Calculated properties

r²SCAN predicts that Cr3ReO8 (P-3m1) has a volume of 10.0 Å³ per atom.
r²SCAN gives Cu3TeS (Im-3) a volume of 17.8 Å³ per atom.
r²SCAN gives TiMo4Ga2 (P2/c) a volume of 15.4 Å³ per atom.
r²SCAN predicts that Ir3HfB2 (P6/mmm) has a volume of 12.8 Å³ per atom.
r²SCAN predicts that TiSc3O2N2 (R-3m) has a volume of 10.7 Å³ per atom.
r²SCAN gives Ni4PbTl3O14 (R-3m) a volume of 10.7 Å³ per atom.
r²SCAN+U+rVV10 gives SnPdNi2O5 (P2_1) a volume of 11.4 Å³ per atom.
r²SCAN+U predicts that VAl2O4 (Pmmn) has a volume of 9.6 Å³ per atom.